Simulation summary

Task: estimate the DFT-HSE06 result for Na2Ta2Se3S (space group P3m1) (-1% biaxial strain in the (0001) plane) (remark: doubtful).
Answer: hole effective mass (harmonic mean over directions) 0.616 m_e

Task: estimate the DFT-HSE06 result for Na$_2$TlSbO$_4$ (space group #121).
Answer: effective mass of electrons 0.80 m_e